DFT (PBE) gives the Cu (311) surface (Fm3̄m) (17.0 Å thick film) (remark: doubtful: it includes the strain energy of another functional's geometry) a surface energy of 1.91 J/m2. Experimentally, Cu (Fm-3m) has a mean surface energy of 1.67 J/m² (near melting point). r2SCAN+rVV10 gives the Nb₂O₅ (010) surface (Pmmn) (19.3 Å thick film) a surface energy of 0.95 J/m2. r2SCAN meta-GGA gives the (100) surface of PdNiGeSi (Pmn21) (5.1 Å film) (remark: doubtful: it includes the strain energy of another functional's geometry) a surface energy of 1.44 J/m2. r2SCAN+rVV10 gives the HInO₂ (100) surface (Pmn2₁) (13.3 Å thick film) a surface energy of 1.57 J/m2.